Simulation summary

| Crystal | Symmetry | Case | Method | Remark | Result |
|---|---|---|---|---|---|
| Al7BN8 | Cm, monoclinic | substitutional Mn on the Al site (Mn_Al), ordered alloy, Wyckoff 4b, NN: 4 N, d_avg = 1.90 Å, growth limit of lowest defect formation energy, Δμ(Mn) = -0.43 eV, Δμ(Al) = -2.23 eV vs. elements | r2SCAN with HSE06 band edges | the host itself is unstable; the chemical potentials are unsure; the defect may not keep this charge in a larger cell; an unsure finite-size correction; not checked against measurements | formation energy with Fermi level at valence band top (charge +4) -1.76 eV |
| ordered In0.25Al0.75P | P-43m, cubic | substitutional Li on the Al site (Li_Al), ordered alloy, chemical potentials referenced to the elemental phases | DFT-HSE06 | not checked against measurements | formation energy with Fermi level at valence band top (charge -2) 4.38 eV |
| Mg3CdTe4 | P-43m | Sb on Te's site, an ordered alloy, with the pure elements as reservoirs | DFT-HSE06 | not checked against measurements | formation energy with Fermi level at valence band top (charge -1) 3.40 eV |
| YAl3N4 | Cm | interstitial O, an ordered alloy, in the growth that favours it most, with chemical potentials relative to the elements of -4.53 eV for O | r2SCAN with HSE06 band edges | a lower state may be missing; not converged with the cell's size; the host itself is unstable; the chemical potentials are unsure; not checked against measurements | formation energy with Fermi level at valence band top (charge +2) 1.99 eV; formation energy with Fermi level at valence band top (charge +1) 2.82 eV |
| ordered AlSb0.75As0.25 | P-43m, cubic | Co at an interstitial site (Co_i), atomically ordered alloy, growth limit most favourable to defect formation, cobalt chemical potential of -0.6 eV measured from the element | r2SCAN+rVV10 with HSE06 band edges | a lower state may be missing; not checked against measurements | formation energy with Fermi level at valence band top (charge +2) 1.67 eV; formation energy with Fermi level at valence band top (charge +1) 1.15 eV; formation energy with Fermi level at valence band top (charge 0) 2.53 eV; formation energy with Fermi level in mid gap 1.86 eV |
| wurtzite zinc oxide | P6_3mc, hexagonal | substitutional P on the O site (P_O), under the most favourable growth conditions for the dopant, Δμ_P = -0.73 eV and Δμ_O = -3.28 eV relative to the elemental phases | r2SCAN with HSE06 band edges | an unsure finite-size correction; not checked against measurements | formation energy with Fermi level at valence band top (charge +7) -3.54 eV; formation energy with Fermi level at valence band top (charge +6) -3.78 eV; formation energy with Fermi level at valence band top (charge +5) -4.25 eV; formation energy with Fermi level at valence band top (charge +3) -1.87 eV; formation energy with Fermi level in mid gap 1.95 eV |
| ordered Ga0.875Al0.125As | F-43m, cubic | Ar at an interstitial site (Ar_i), atomically ordered alloy, growth limit most favourable to defect formation, argon chemical potential of 0 eV measured from the element | r2SCAN with HSE06 band edges | a lower state may be missing; not checked against measurements | formation energy with Fermi level at valence band top (charge 0) 4.74 eV; formation energy with Fermi level in mid gap 4.74 eV |
| zinc-blende GaSb | F-43m | Gd on Ga's site, in the growth that favours it most, with chemical potentials relative to the elements of -2.83 eV for Gd and -0.42 eV for Ga | r2SCAN+rVV10 with HSE06 band edges | an unsure finite-size correction; the guest's 4f shell is frozen; not checked against measurements | formation energy with Fermi level at valence band top (charge 0) 2.35 eV; formation energy with Fermi level at valence band top (charge -1) 3.47 eV; formation energy with Fermi level at valence band top (charge -2) 4.85 eV; formation energy with Fermi level in mid gap 2.35 eV |
| ordered Ga0.125Al0.875N | Cm, monoclinic | substitutional Li on the Ga site (Li_Ga), ordered phase of the alloy, optimal growth conditions for incorporation, chemical potentials of -0.56 eV (Li) and -0.27 eV (Ga) relative to their elemental references | r2SCAN with HSE06 band edges + a polaron self-interaction correction | not checked against measurements | formation energy with Fermi level at valence band top (charge -1) 5.57 eV |
| rutile (titanium dioxide) | - | Mo at an interstitial site (Mo_i), under the most favourable growth conditions for the dopant, Δμ_Mo = 0 eV relative to the elemental phase | r2SCAN with HSE06 band edges | a lower state may be missing; the guest may have taken a host atom's site; not checked against measurements | formation energy with Fermi level at valence band top (charge +4) -9.00 eV |
| 1T-HfS2 | P-3m1 | vanadium (V, which isn't a vacancy) on Hf's site, in the growth that favours it most, with chemical potentials relative to the elements of -2.93 eV for V and -5.1 eV for Hf | r2SCAN+rVV10 with HSE06 band edges | not checked against measurements | formation energy with Fermi level at valence band top (charge +1) 0.42 eV; formation energy with Fermi level at valence band top (charge 0) 0.74 eV; formation energy with Fermi level at valence band top (charge -1) 1.38 eV; formation energy with Fermi level in mid gap 0.45 eV |
| bixbyite In2O3 | Ia-3 | As on O's site, in the growth that favours it most, with chemical potentials relative to the elements of 0 eV for As and -2.57 eV for O | r2SCAN with HSE06 band edges | an unsure finite-size correction; not checked against measurements | formation energy with Fermi level at valence band top (charge +7) -6.70 eV; formation energy with Fermi level at valence band top (charge +6) -5.45 eV; formation energy with Fermi level in mid gap 0.58 eV |
| ordered Mg0.125Zn0.875Se | F-43m, cubic | substitutional Bi on the Mg site (Bi_Mg), ordered phase of the alloy, optimal growth conditions for incorporation, chemical potentials of 0 eV (Bi) and -2.23 eV (Mg) relative to their elemental references | r2SCAN with HSE06 band edges | not checked against measurements | formation energy with Fermi level at valence band top (charge +1) -0.03 eV; formation energy with Fermi level in mid gap 1.22 eV |
| ordered In0.125Al0.875N | Cm, monoclinic | substitutional Sr on the Al site (Sr_Al), ordered alloy, Wyckoff position 2a, neighbors: 4 N, mean distance 1.91 Å, element-referenced chemical potentials Sr: -2.06 eV, Al: -3.06 eV | r2SCAN with HSE06 band edges | not converged with the cell's size; not checked against measurements | formation energy with Fermi level at valence band top (charge -1) 5.53 eV; formation energy with Fermi level in mid gap 3.27 eV |
| ordered Mg0.5Zn0.5Se | P-4m2, tetragonal | substitutional Ta on the Mg site (Ta_Mg), ordered phase of the alloy, optimal growth conditions for incorporation, chemical potentials of -0.11 eV (Ta) and -1.5 eV (Mg) relative to their elemental references | r2SCAN+rVV10 with HSE06 band edges | an unsure finite-size correction; not checked against measurements | formation energy with Fermi level at valence band top (charge +3) -1.42 eV |
| B-niobium pentoxide | C2/c, monoclinic | substitutional Rh on the Nb site (Rh_Nb), under the most favourable growth conditions for the dopant, Δμ_Rh = -0.74 eV and Δμ_Nb = -7.36 eV relative to the elemental phases | r2SCAN with HSE06 band edges | not checked against measurements | formation energy with Fermi level at valence band top (charge +2) -0.17 eV; formation energy with Fermi level at valence band top (charge +1) 0.58 eV; formation energy with Fermi level at valence band top (charge 0) 2.02 eV; formation energy with Fermi level at valence band top (charge -1) 4.03 eV; formation energy with Fermi level at valence band top (charge -2) 6.18 eV; formation energy with Fermi level in mid gap 2.00 eV |